First-principles data

r²SCAN gives Sc32O8N24H (space group Fmm2, orthorhombic) (no spin) a cell volume per atom of 11 Å³ per atom.

r2SCAN+rVV10 gives PbHfS3 (lead hafnium sulfide) (space group Pnma, orthorhombic) a magnetization M of 0.0 Bohr magnetons per atom.